First-principles data

Formula	Space group	System	Method	Remark	Result
MnHfAs₂O₈	I-4m2	neutral V(As) (site 1 of 2), 36-atom supercell, elemental reference states	r2SCAN+rVV10	not the ground state	formation energy 6.4 eV
Sc4Zn3Si	R-3m	neutral Zn vacancy (next to 8 Sc and 6 Zn), 32-atom cell	HSE	-	density of states within about 0.4 eV of the Fermi level 0.557 states/eV per atom
Sr₃CaAg₄	P4/mmm	neutral V(Sr) (site 1 of 3), 32-atom supercell, elemental reference states	PET-OMat-S (machine-learned potential)	-	formation energy 1.2 eV
PdNi₃(010) slab	C2/m	slab thickness = 5.2 Å	HSE	doubtful: the cells may be in different spin or electronic states, so their differences needn't come from the stated change	work function 4.1 eV
Sc₅RhPd₄(101) slab	P4/mmm	slab thickness = 12.8 Å	r2SCAN+SOC	-	work function 3.5 eV
InAl6P4As3	R3m	neutral H interstitial, 42-atom cell	GGA-PBEsol	doubtful: it relaxed to a cell whose proportions differ from the given one's by over 8%	computed widest gap near the Fermi level 1.347 eV; computed gap between filled and empty levels 0.000 eV
AgAs₂(001) slab	P2₁/c	slab thickness = 15.4 Å	r²SCAN	-	ionization potential 4.9 eV
ScAu₂Al	Fm-3m	neutral V(Al), 32-atom simulation cell	r2SCAN+D3(BJ)	-	density of states within about 0.4 eV of the Fermi level 0.419 states/eV per atom